r2SCAN+rVV10 gives Cr2Bi3 (Immm) a volumetric mass density of 9.67 g/cm³, a ΔE vs. competing phases of 206 meV/atom, an atomisation energy per atom of 2.82 eV atom⁻¹ and an electronic DOS g(EF) of 0.50 per eV per atom.
DFT-r2SCAN predicts that monoclinic PtHf₄Si₅ (C2/m) has a volumetric mass density of 10.70 g/cm³, a ΔE vs. competing phases of 134 meV/atom, an atomisation energy per atom of 6.18 eV atom⁻¹ and an electronic DOS g(EF) of 0.24 per eV per atom.
DFT-r2SCAN gives trigonal Al₃YN₄ (P3m1) a volumetric mass density of 3.99 g/cm³, a ΔE vs. competing phases of 216 meV/atom and an atomisation energy per atom of 5.75 eV atom⁻¹.
r2SCAN+rVV10 predicts that tetragonal Au₂SbI (P4/mmm) has a volumetric mass density of 9.32 g/cm³, a ΔE vs. competing phases of 179 meV/atom, an atomisation energy per atom of 2.93 eV atom⁻¹ and an electronic DOS g(EF) of 0.32 per eV per atom.
r2SCAN+rVV10 gives monoclinic RuTiS₃ (C2/m) a volumetric mass density of 4.75 g/cm³, a ΔE vs. competing phases of 194 meV/atom, an atomisation energy per atom of 5.14 eV atom⁻¹ and an electronic DOS g(EF) of 0.06 per eV per atom.
DFT-r2SCAN gives orthorhombic Fe₃VScLu (Cmc2₁) a volumetric mass density of 7.58 g/cm³, a ΔE vs. competing phases of 21 meV/atom, an atomisation energy per atom of 4.60 eV atom⁻¹ and an electronic DOS g(EF) of 0.33 per eV per atom.
DFT-r2SCAN gives orthorhombic ScSiH (Cmcm) a volumetric mass density of 3.29 g/cm³, an atomisation energy per atom of 4.32 eV atom⁻¹ and an electronic DOS g(EF) of 0.171 per eV per atom.
r2SCAN+U predicts that MnVO4 (P21) has a volumetric mass density of 4.48 g/cm³ and a ΔE vs. competing phases of 29 meV/atom.
r2SCAN+rVV10 predicts that Si3BP5 (P-4) has a volumetric mass density of 2.71 g/cm³, a ΔE vs. competing phases of 80 meV/atom, an atomisation energy per atom of 4.44 eV atom⁻¹ and an electronic DOS g(EF) of 0.04 per eV per atom.
DFT-r2SCAN gives monoclinic RuRb₂O₄ (P2₁/c) a volumetric mass density of 4.00 g/cm³ and an atomisation energy per atom of 4.21 eV atom⁻¹.
DFT-r2SCAN predicts that cubic Pt₄Li₃H₁₂ (Im-3m) has a volumetric mass density of 8.02 g/cm³, an atomisation energy per atom of 3.22 eV atom⁻¹ and an electronic DOS g(EF) of 0.11 per eV per atom.
As measured, CaCO3 (Pnma) has a density of 2.95 g/cm³ (aragonite). As measured, CaCO3 (R-3c) has a cohesive energy of 2849.3 kJ/mol (298.15 K, enthalpy of atomisation at 298 K). DFT-r2SCAN gives orthorhombic CaCO₃ (Pnma) a volumetric mass density of 3.22 g/cm³, a ΔE vs. competing phases of 282 meV/atom and an atomisation energy per atom of 5.80 eV atom⁻¹.
DFT-r2SCAN gives trigonal Ni₂Mg₅O₈ (P-3m1) a volumetric mass density of 4.03 g/cm³, a ΔE vs. competing phases of 135 meV/atom and an atomisation energy per atom of 4.94 eV atom⁻¹.
As measured, HfSe2 (P-3m1) has a density of 7.46 g/cm³. r2SCAN+rVV10 gives rhombohedral HfSe₂ (R-3m) (spin-unpolarized) a volumetric mass density of 7.20 g/cm³ and an atomisation energy per atom of 5.57 eV atom⁻¹.
r2SCAN+U predicts that monoclinic Mo₄Al₂O₉ (C2/m) has a volumetric mass density of 5.48 g/cm³ and a ΔE vs. competing phases of 51 meV/atom.
r2SCAN+rVV10 gives LaMg3InAs4 (Pnma) a volumetric mass density of 4.39 g/cm³, a ΔE vs. competing phases of 58 meV/atom and an atomisation energy per atom of 3.59 eV atom⁻¹.
r2SCAN+U predicts that TiGeO2 (P2/m) has a volumetric mass density of 4.47 g/cm³, a ΔE vs. competing phases of 52 meV/atom and an electronic DOS g(EF) of 0.03 per eV per atom.
r2SCAN+U+rVV10 predicts that monoclinic TiPb₂O₃ (Pm) has a volumetric mass density of 8.52 g/cm³, a ΔE vs. competing phases of 117 meV/atom and an electronic DOS g(EF) of 0.10 per eV per atom.
DFT-r2SCAN predicts that YMo3O6 (C2/m) has a volumetric mass density of 6.58 g/cm³, a ΔE vs. competing phases of 175 meV/atom, an atomisation energy per atom of 6.06 eV atom⁻¹ and an electronic DOS g(EF) of 0.38 per eV per atom.
DFT-r2SCAN gives monoclinic CuNb₅B₃ (C2/m) a volumetric mass density of 7.96 g/cm³, a ΔE vs. competing phases of 46 meV/atom, an atomisation energy per atom of 6.62 eV atom⁻¹ and an electronic DOS g(EF) of 0.33 per eV per atom.
DFT-r2SCAN gives triclinic ZrCu₂O₄ (P-1) a volumetric mass density of 6.09 g/cm³, a ΔE vs. competing phases of 38 meV/atom and an atomisation energy per atom of 5.55 eV atom⁻¹.
r2SCAN+U predicts that monoclinic MnCoF₆ (P2/c) has a volumetric mass density of 3.89 g/cm³ and a ΔE vs. competing phases of 42 meV/atom.
DFT-r2SCAN predicts that Zn3WO5 (P3) has a volumetric mass density of 7.36 g/cm³, a ΔE vs. competing phases of 104 meV/atom and an atomisation energy per atom of 4.65 eV atom⁻¹.
DFT-r2SCAN predicts that monoclinic PdCuAgO₂ (C2/m) has a volumetric mass density of 7.99 g/cm³, a ΔE vs. competing phases of 61 meV/atom, an atomisation energy per atom of 3.82 eV atom⁻¹ and an electronic DOS g(EF) of 0.17 per eV per atom.
DFT-r2SCAN predicts that NaPb3PmO5 (P21/m) has a volumetric mass density of 7.34 g/cm³ and a ΔE vs. competing phases of 36 meV/atom.
DFT-r2SCAN gives PdGa (Pm-3m) a volumetric mass density of 10.03 g/cm³, an atomisation energy per atom of 4.03 eV atom⁻¹ and an electronic DOS g(EF) of 0.319 per eV per atom.
r2SCAN+rVV10 predicts that Y2NbS5 (Pnnm) has a volumetric mass density of 4.48 g/cm³, a ΔE vs. competing phases of 97 meV/atom and an atomisation energy per atom of 5.73 eV atom⁻¹.
DFT-r2SCAN gives orthorhombic Zn₃CaS₄ (Cmc2₁) (spin-unpolarized) a volumetric mass density of 3.66 g/cm³ and an atomisation energy per atom of 3.61 eV atom⁻¹.
DFT-r2SCAN predicts that monoclinic Zr₂Hf₆C (C2/m) (spin-unpolarized) has a volumetric mass density of 11.18 g/cm³, an atomisation energy per atom of 6.57 eV atom⁻¹ and an electronic DOS g(EF) of 0.522 per eV per atom.
DFT-r2SCAN gives monoclinic RhYB₂O₆ (P2₁/c) a volumetric mass density of 5.41 g/cm³ and an atomisation energy per atom of 6.41 eV atom⁻¹.
r2SCAN+rVV10 predicts that hexagonal Ru₃MgSb₃ (P-6m2) has a volumetric mass density of 8.99 g/cm³, a ΔE vs. competing phases of 354 meV/atom, an atomisation energy per atom of 4.25 eV atom⁻¹ and an electronic DOS g(EF) of 0.56 per eV per atom.
r2SCAN+rVV10 gives trigonal MnTiSc₃P₅ (P3m1) a volumetric mass density of 3.77 g/cm³, a ΔE vs. competing phases of 36 meV/atom, an atomisation energy per atom of 5.25 eV atom⁻¹ and an electronic DOS g(EF) of 0.26 per eV per atom.